AlV4Te8 (F-43m); PBEsol; largest on-site spin moment 1.656 μB
Cd2MnS3 (I-4m2), constrained to the MnHg2S3 lattice; HSE06; largest on-site spin moment 4.207 μB
Co2Fe (P-6m2), pressurized to 8 GPa; PBEsol (remark: doubtful: a reported test of magnetic order or of stability may not show what is said of it); largest on-site spin moment 1.552 μB
Mo2F5 (C2/c), constrained to the Cr2F5 lattice; rSCAN; largest on-site spin moment 1.477 μB
Na3Cr2SbO6 (C2/m); r2SCAN; largest on-site spin moment 3.670 μB
Zn2CuMg3O6 (P3m1); PBEsol; largest on-site spin moment 0.314 μB
manganese chloride (C2/m); optB88-vdW; largest on-site spin moment 4.580 μB
CaGeV2O8 (C2/c); r2SCAN; largest on-site spin moment 0.000 μB
CdCl2-type cobalt(II) chloride, uniaxial [11-20] strain of +1.6%; vdW-DF-cx; largest on-site spin moment 2.453 μB; E(ε) − E(0) -0.056 meV atom⁻¹; σ (uniaxial, tension positive) 0.178 GPa [experiment: unstrained CoCl2 (rhombohedral, R-3m): ordered moment 3.1 μB (for Co, neutron diffraction)]
orthorhombic lanthanum chromium oxide, ferromagnetic (001) planes stacked antiferromagnetically; r²SCAN+rVV10; largest on-site spin moment 2.356 μB [experiment: LaCrO3 (Pnma): ordered moment 2.45 μB (for Cr, 4.2 K)]
LiCo3O6 (C2/m), -1% biaxial strain in the (001) plane; PBEsol; largest on-site spin moment 0.542 μB; E(ε) − E(0) 2.820 meV atom⁻¹; mean biaxial stress (tension positive) -4.265 GPa
TiSrLiH6 (F-43m); HSE06; largest on-site spin moment 0.813 μB
Ag3NiF6 (Fm-3m); r2SCAN; largest on-site spin moment 1.490 μB
Pb2CoCa7O12 (C2); PBE+U; largest on-site spin moment 2.650 μB
CrLi2GeO5 (Pmn21); PBE+U; largest on-site spin moment 2.100 μB
maricite NaMnPO4 (Pnma); r²SCAN+rVV10 (remark: not the ground state); largest on-site spin moment 4.182 μB